Simulation summary

Compound  Space group  System  Theory  Remark  Result
Ag7Zn2Ga2  Imm2  (010)-oriented surface, film thickness 5.9 Å  BLYP  -  work function φ 3.82 eV
Ni2Cu4Al  R3m  -  PET-OMat-S (machine-learned potential)  without LO-TO splitting  highest phonon wavenumber at q = 0 (without LO–TO splitting) 346 cm^-1
ZrTiPt2Si2  R3m  (11-20) surface, 6.3 Å film  GGA-PBEsol  -  computed E_gap 0.00 eV
Al3PAs2  I-4m2  zinc substituting for aluminum (next to 2 As and 2 P), site fraction 1/15  mBEEF  -  ΔE_sub 1.86 eV
CaRh2Ge2  P4/nmm  neutral missing rhodium atom (4-fold site), 30-atom supercell, referenced to the pure elements  HSE  doubtful: it includes the strain energy of another functional's geometry  E_f 2.21 eV
Nb3WMo2  Cmmm  neutral missing niobium atom (next to 6 Mo and 2 Nb), supercell size: 24 atoms  HSE  -  DOS within ~0.4 eV of EF 0.675 states/eV per atom
K6AsBi  P-6m2  (11-20)-oriented surface, film thickness 5.9 Å  GGA-PBEsol  -  E_vac − E_VBM 2.11 eV
ordered Cd0.875Hg0.125S0.75Se0.25  P3m1  bismuth substituting for selenium (next to 4 Cd), site fraction 1/6  r²SCAN  doubtful: the moment doesn't fit the electron count, so bands are partly filled on this k-mesh  net spin magnetic moment per cell 0.755 μB; largest local magnetic moment (spin contribution) 0.231 μB
RbYIn2Cl6  R3  sulfur substituting for chlorine (site 2 of 2), site fraction 1/24  MS-PBEl  doubtful: it includes the strain energy of another functional's geometry  ΔE_sub 2.03 eV
AuIn  -  slab model of the (001) surface, ≈13 Å thick, In → Pd substitution at the outermost In sites  GGA-PBEsol  -  work function φ 4.76 eV
Pd3Cu7  C2/m  (100)-oriented surface, film thickness 12.9 Å  MEAM (force field)  -  γ_surf 1.69 J m-2
TiMn2O6  P-31m  (10-10) surface, 4.1 Å film  PBEsol+DMFT  not the ground state  computed E_gap 0.56 eV